NaAgF4 (I4/mcm); r2SCAN+D3(BJ); formation energy: -1.90 eV/atom
NbIrPb (F-43m); RPA@r2SCAN; formation energy: -0.23 eV/atom
Y2Rh3Si (R-3m); r²SCAN; formation energy: -1.01 eV/atom
CaAuCuSi2 (I-4m2); SCAN; formation energy: -0.53 eV/atom
Sr2TlTaO6 (Fm-3m); LAK; formation energy: -2.65 eV/atom
TaNb3Mo4 (Pmmm); GGA-PBEsol; formation energy: -0.14 eV/atom
MgYScNi2 (I-4m2); mBEEF (remark: doubtful: it includes the strain energy of another functional's geometry); formation energy: -0.29 eV/atom
YSc2AlN4 (R-3m); HSE; formation energy: -1.70 eV/atom
KRhO2 (P-3m1); OFR2; formation energy: -1.15 eV/atom
Nb3TiC2Sn2 (P3m1); PET-OMAD-S (machine-learned potential); formation energy: -0.61 eV/atom
Y5Si2O12 (C2/m); SevenNet-0 (machine-learned potential); formation energy: -3.22 eV/atom
VPd2Ag (P4/mmm); optPBE-vdW; formation energy: -0.17 eV/atom
KSe (Immm); mBEEF (remark: doubtful: it includes the strain energy of another functional's geometry); formation energy: -1.10 eV/atom
NbRh2Al3 (P4/mmm); OFR2; formation energy: -0.82 eV/atom
Ti2IrRh (Fm-3m); HSE (remark: doubtful: it includes the strain energy of another functional's geometry); formation energy: -0.91 eV/atom
Ga4Al3N5As2 (Cm); r2SCAN+D3(BJ) (remark: doubtful: it includes the strain energy of another functional's geometry); formation energy: -0.66 eV/atom
PbSi6C7 (R3m); rVV10 (remark: doubtful: it includes the strain energy of another functional's geometry); formation energy: 0.13 eV/atom
Ti2SSe3 (P-3m1); rVV10; formation energy: -1.17 eV/atom
AgBO2 (C2/m); HSE; formation energy: -1.57 eV/atom
V3Ru (Cmcm); r²SCAN; formation energy: -0.34 eV/atom
HfSnTiSe6 (Cm); DFT-LDA (remark: doubtful: it includes the strain energy of another functional's geometry); formation energy: -0.87 eV/atom
Pt2Ni3 (R-3m); MACE-MPA-0 (machine-learned potential); formation energy: -0.01 eV/atom
LaY4 (I4/m); HSE (remark: doubtful: it includes the strain energy of another functional's geometry); formation energy: 0.06 eV/atom
In3PAs2 (I-4m2); DFT-LDA; formation energy: -0.21 eV/atom
TaNbPt3 (Cmcm); r2SCAN+D3(BJ); formation energy: -0.67 eV/atom
NiInAs (P4/nmm); r²SCAN; formation energy: -0.11 eV/atom
Hf3ZrNb2N6 (P-6m2); r²SCAN; formation energy: -1.65 eV/atom
CsRb2ScP2O8 (P-3m1); HSE; formation energy: -2.65 eV/atom
AgAl3Bi2Te2 (P-4m2); GGA-PBEsol; formation energy: -0.07 eV/atom
Y3Ge2 (R-3m); rVV10; formation energy: -0.47 eV/atom
LiYSeTe (R3m); MS2 (remark: doubtful: it includes the strain energy of another functional's geometry); formation energy: -1.60 eV/atom
KSrRhF6 (P312); r2SCAN+SOC; formation energy: -2.87 eV/atom